Calculated properties

RPBE//r2SCAN+rVV10 predicts that the reaction O-Al(OMe)2* + H2O → O-Al(OH)(OMe)* + MeOH (co-reactant's ligand exchange; following O-H* + Al(OMe)3 → O-Al(OMe)2* + MeOH; the grafted Al is bonded to one O and one OH of the surface) on hydroxylated α-cristobalite SiO<sub>2</sub>(101) (single silanols, 4.9 OH/nm²) (lateral cell size 1.63 nm²) (remark: r2SCAN+rVV10 missed its lab check on barriers) has a ΔE‡ relative to the adsorbed reactants of 0.24 eV, an energy of the transition state with respect to the infinitely separated reactants of -0.34 eV and a backward activation energy from the adsorbed product complex of 0.12 eV.

rev-vdW-DF2//r2SCAN+rVV10 predicts that the etch step CH2F2(g) → CH2F (on 1 O and 1 Sr) + F (on 2 Sr), with the surface's Ti-O and Sr-O parted (CH2F2 breaking its C-F bond) on clean SrO-terminated (001) surface of tetragonal SrTiO<sub>3</sub> (A = 1.21 nm² per surface cell) (remark: not checked against measurements) has a reaction barrier with respect to the adsorbed reactant of 1.74 eV, an E<sub>TS</sub> relative to the separated reactants of 1.27 eV and an E<sub>a</sub>,rev of 3.54 eV.

HSE06-D3(BJ)//r2SCAN+rVV10 gives the reaction N-Zr(NEtMe)3* + N2H4 → N-Zr(NEtMe)2(NHNH2)* + HNEtMe (co-reactant's ligand exchange; following N-H* + Zr(NEtMe)4 → N-Zr(NEtMe)3* + HNEtMe; the grafted Zr is bonded to one NH and one NH2 of the surface) on (0001) surface of β-Si<sub>3</sub>N<sub>4</sub> covered with NH<sub>2</sub> (6.0 nm⁻²) and NH (6.0 nm⁻²) (lateral cell size 1.50 nm²) (remark: r2SCAN+rVV10 missed its lab check on barriers) a ΔE‡ relative to the adsorbed reactants of 1.29 eV, an energy of the transition state with respect to the infinitely separated reactants of 0.49 eV and a backward activation energy from the adsorbed product complex of 0.26 eV.

rev-vdW-DF2//r2SCAN+rVV10 predicts that the etch step *OH + *OH → *O + H2O(g) (H2O forming from OH and a neighbouring OH; once the site has reacted with 2 HBr) on pristine (1-102) facet of α-Al<sub>2</sub>O<sub>3</sub> (1.22 nm² slab model) (remark: not checked against measurements; the initial surface may have a lower form) has a forward barrier height ΔE‡ of 1.41 eV and a backward barrier from the surface-bound products of 0.08 eV.

r2SCAN+rVV10 predicts that the etch step (*Ge)GeH2Cl + H2O(g) → *GeH + GeH2Cl(OH)(g) (H2O breaking the last Ge-Ge back bond) on slab of Ge(111) whose top-layer atoms are each capped with one H (1.25 nm² slab model) (remark: this method missed its lab check on barriers) has a reaction barrier measured from the adsorbed initial state of 1.60 eV, an E<sub>TS</sub> (relative to separated reactants) of 1.36 eV and a backward barrier from the surface-bound products of 1.16 eV.

HSE06-D3(BJ)//r2SCAN+rVV10 with a CCSD(T) cluster correction predicts that the etch step (*Si)(*SiF)2SiF + H2O(g) → (*Si)(*SiF)2Si(OH) + HF(g) (H2O replacing F) on slab of Si(110) whose top-layer atoms are each capped with one F (1.25 nm² slab model) (remark: r2SCAN+rVV10 missed its lab check on barriers) has a reaction barrier measured from the adsorbed initial state of 1.33 eV, an E<sub>TS</sub> (relative to separated reactants) of 1.02 eV and a backward barrier from the surface-bound products of 0.50 eV.

RPBE//r2SCAN+rVV10 gives the etch step (*Si)2(*SiH)Ge(OH) + H2O(g) + H2O(g) → (*Si)2Ge(OH)2 + *SiH2 + H2O(g) (H2O breaking the Ge-Si dimer bond, with a second H2O as the proton's relay) on Si<sub>0.5</sub>Ge<sub>0.5</sub>(100)-2×1 with one H saturating the dangling bond of each dimer atom (1.22 nm² slab cell, reaction at the Ge with starting bonds of 1.81 Å to O and 2.40, 2.41 and 2.46 Å to Si, of which the 2.46 Å one is cleaved) (remark: r2SCAN+rVV10 missed its lab check on barriers; a lower path may exist; one random arrangement of the alloy; the saddle may be that of another motion) a reaction barrier measured from the adsorbed initial state of 1.53 eV, an E<sub>TS</sub> (relative to separated reactants) of 1.45 eV and a backward barrier from the surface-bound products of 1.17 eV.

ωB97M-V//r2SCAN+rVV10 gives the reaction O-ZrCl3* + H2O → O-ZrCl2(OH)* + HCl (co-reactant's ligand exchange; following O-H* + ZrCl4 → O-ZrCl3* + HCl; the grafted Zr is bonded to one O and two OH of the surface) on hydroxylated hexagonal La<sub>2</sub>O<sub>3</sub>(0001) (10.0 OH nm⁻²) (lateral cell area of 1.20 nm²) (remark: r2SCAN+rVV10 missed its lab check on barriers; the barrier may be largely the molecule's release from another site) an activation energy with respect to the adsorbed reactant of 1.03 eV, a TS energy vs. separated reactants of 0.14 eV, a reverse barrier relative to an intermediate state of 0.11 eV and a max(E<sub>j</sub> − E<sub>i</sub>) over all states i and later states j of the reaction path, including the desorbed state of 1.50 eV.

r2SCAN on r2SCAN+rVV10 geometries predicts that the reaction Ga-O + NH3 → Ga-NH2 + H-O of one molecule with one Ga-O bond in amorphous InGaZnO<sub>4</sub> network (one representative site: d(Ga–O) = 1.84 Å, attacked Ga neighbors 4 O, leaving O neighbors 2 Ga + 1 Zn, ∠Ga–O–X = 111°, 113° from this bond) (remark: barely checked against measurements; a learned potential made the glass; other bonds change too; probably about 0.2 eV too low, to judge by coupled cluster on molecules; the search is unsure in glasses with a metal; includes the molecule's move from another atom, where it may react more easily; the attacked bond doesn't fully break) has a transition-state energy above the molecule's lowest state beside the bond of 1.53 eV.

PBE0-D3(BJ) on r2SCAN+rVV10 geometries predicts that the reaction Mg-O + NH3 → Mg-NH2 + H-O of one molecule with one Mg-O bond in amorphous CaMgSi<sub>2</sub>O<sub>6</sub> network (one 1.96-Å bond chosen as typical, the Mg under attack bonded to 4 O, the departing O to 1 Si, 1 Mg and 1 Ca at 104° and 127° to that bond) (remark: barely checked against measurements; a learned potential made the glass; other bonds change too; probably about 0.2 eV too low, to judge by coupled cluster on molecules; the search is unsure in glasses with a metal; includes the molecule's move from another atom, where it may react more easily; the attacked bond doesn't fully break) has a transition-state energy above the molecule's lowest state beside the bond of 1.71 eV.

rev-vdW-DF2//r2SCAN+rVV10 predicts that the etch step (*Cl)2(*O)2(*OH)3YCl → the surface without it + YCl3(g) (YCl3 leaving; once the site has reacted with 3 HCl) on clean (111) face of Y<sub>2</sub>O<sub>3</sub> in the bixbyite structure (1.94 nm² slab model) (remark: not checked against measurements; it's only for a move to another site; the saddle may be that of another motion) has a forward barrier height ΔE‡ of 2.05 eV, a backward barrier from the surface-bound products of 0.62 eV and a max(E<sub>later</sub> − E<sub>earlier</sub>) over all pairs of states on the reaction pathway, desorption included of 5.06 eV.

rev-vdW-DF2//r2SCAN+rVV10 gives the reaction N2H4(g) + C2H5* → N2H3* + C2H6(g) (exchange with a surface group; the molecule's H atom bonds to the surface group's C atom, and the rest of the molecule stays on the surface) at a surface Al atom on AlN(0001) with H covering the rest of the surface (H on three top atoms in four, a neighbouring Al bears H, 1.00 nm² cell) (remark: not checked against measurements; the surface rearranged as it relaxed) a ΔE‡ relative to the adsorbed reactants of 1.46 eV, an energy of the transition state with respect to the infinitely separated reactants of -0.92 eV and a backward activation energy from the adsorbed product complex of 2.03 eV.